First-principles data

With r2SCAN meta-GGA, we obtain for C5 Sc1 Ta5 (Cm) a modulus of elasticity in shear of 179 GPa and a modulus of elasticity of 437 GPa.
With r2SCAN meta-GGA, we obtain for ScHf2N3 (P-3m1) a modulus of elasticity in shear of 183 GPa and a modulus of elasticity of 444 GPa.
Calculations on Ir1 Mn5 (Cmmm) with r2SCAN meta-GGA yield a modulus of elasticity in shear of 78 GPa and a modulus of elasticity of 188 GPa.
With r2SCAN+rVV10, we obtain for B1 C1 Nb2 (Cmcm) a modulus of elasticity in shear of 173 GPa and a modulus of elasticity of 430 GPa.
Calculations on Cu3SbSe4 (Pmn21) with r2SCAN meta-GGA yield a modulus of elasticity in shear of 24 GPa and a modulus of elasticity of 65 GPa. Experiment gives Cu3SbSe4 (I-42m) a shear modulus of 19 GPa (298 K) and a Young's modulus of 53 GPa (298 K).
With r2SCAN+rVV10, we obtain for SiTe (silicon monotelluride) (R3m) a modulus of elasticity in shear of 39 GPa and a modulus of elasticity of 91 GPa.
With r2SCAN+rVV10, we obtain for Cu5 Ge1 (R32) a modulus of elasticity in shear of 47 GPa and a modulus of elasticity of 128 GPa.
With r2SCAN+U, we obtain for orthorhombic erbium manganite a modulus of elasticity in shear of 80 GPa and a modulus of elasticity of 209 GPa.
Calculations on LaAg4Ga2 (Cmmm) with r2SCAN meta-GGA yield a modulus of elasticity in shear of 31 GPa and a modulus of elasticity of 83 GPa.
Calculations on Cu2 Te3 Y1 (C2/m) with r2SCAN+rVV10 yield a modulus of elasticity in shear of 14 GPa and a modulus of elasticity of 37 GPa.
With r2SCAN+rVV10, we obtain for Gd3 In1 O1 (Pm3̄m) a modulus of elasticity in shear of 51 GPa and a modulus of elasticity of 128 GPa.
Calculations on Hf7 O16 Os1 (Fm3̄m) with r2SCAN meta-GGA yield a modulus of elasticity in shear of 134 GPa and a modulus of elasticity of 346 GPa.